{"compound": "Hf2MoAg", "space_group": "P4/mmm", "method": "r2SCAN", "Hf 5d electron count per atom (filled states)": 3.0, "centroid of the occupied Hf 5d PDOS (EF = 0) [eV]": -1.95, "Mo 4d electron count per atom (filled states)": 5.5, "centroid of the occupied Mo 4d PDOS (EF = 0) [eV]": -1.72, "Ag 4d electron count per atom (filled states)": 9.7, "centroid of the occupied Ag 4d PDOS (EF = 0) [eV]": -5.53}
{"compound": "Ta2V3Ge", "space_group": "P6_3/mmc", "method": "r2SCAN", "energy width ΔE of the hyperbolic window [eV]": 0.00, "mean imaginary dielectric constant ε₂ due to interband transitions at wavelengths of 800 to 2500 nm": 43}
{"compound": "Mg8RhAg2", "space_group": "C2/m", "method": "r2SCAN", "real part of the dielectric function at 633 nm": -9.5, "imaginary relative permittivity (2nk) at 633 nm": 18}
{"compound": "KBrF4", "space_group": "I4/mcm", "method": "r2SCAN", "effective mass of electrons [m_e]": 1.50}
{"compound": "NdRu2Ge2", "space_group": "I4/mmm", "method": "r2SCAN", "plasma frequency ωp [eV]": 4.48, "root-mean-square Fermi velocity [×10⁵ m/s]": 5.90, "bulk resistivity × electron mean free path [×10⁻¹⁶ Ω m²]": 15.2, "lowest free-carrier plasma energy [eV]": 3.69, "maximum Drude plasma frequency [eV]": 5.74, "resistivity–mean free path product along the best axis [×10⁻¹⁶ Ω m²]": 9.97}
{"compound": "Zn", "space_group": "R-3m", "method": "r2SCAN", "Zn 3d contribution to N(EF) in states per eV per Zn atom": 0.004}
{"compound": "Rb3Y2ScTe6", "space_group": "C2/m", "method": "r2SCAN+rVV10", "mean net atomic charge of Rb from Bader analysis [e]": 0.77, "mean net atomic charge of Y from Bader analysis [e]": 1.88, "mean net atomic charge of Sc from Bader analysis [e]": 1.74, "mean net atomic charge of Te from Bader analysis [e]": -1.30}
{"compound": "Sc3CuO", "space_group": "P4/mbm", "method": "r2SCAN", "incompressibility [GPa]": 112}